Mg3CdO4 [P-43m] by RPBE → V/N 13.7 Å3/atom
chromium(II) fluoride (CrF2) [P2_1/c], (010) face, d_slab = 4.6 Å by PBEsol+U → largest atomic spin magnetic moment 3.731 Bohr magnetons